Calculated properties

cubic SrTiO3 (Pm-3m) doped with Sb on 6.25% of the Ti sites (1.0×10²¹ cm⁻³), neutral dopants in a periodic supercell, undoped r2SCAN lattice parameters, without SOC
functional: TASK on r2SCAN geometries
remark: the same calculation in HSE06 missed its lab check; forms that distort the whole host were lower
optical effective mass (undoped host with as many electrons in rigid bands): 0.761 m_e
unscreened plasma energy (undoped host with as many electrons in rigid bands): 1.38 eV